compound & system & theory & remark & result \\
\hline
bare Mo(110) slab & tricarbonyl(trimethylenemethane)ruthenium adsorbed on a full inhibitor layer of aniline (bound by aniline → C6H6N* + ½ H2; 2.6 per nm²), 1.54 nm² supercell & r2SCAN+rVV10 & - & closest O···H contact, O of the molecule to H of an inhibitor 2.39 Å; vertical distance of the precursor's Ru above the undisturbed layer's highest heavy atom 4.0 Å; net molecular charge in the adsorbed state (Bader partitioning) -0.03 e \\
bare Ru(0001) & Hf(NO3)4 adsorbed on a full inhibitor layer of butanethiol (bound by BuSH → C4H9S* + ½ H2; 5.7 per nm²), 1.57 nm² cell & r2SCAN+rVV10 & the adsorbed precursor is ionized, so this holds only at about one per cell & closest O···H contact, O of the molecule to H of an inhibitor 2.55 Å; vertical distance of the precursor's Hf above the undisturbed layer's highest heavy atom 3.5 Å; net molecular charge in the adsorbed state (Bader partitioning) -0.41 e \\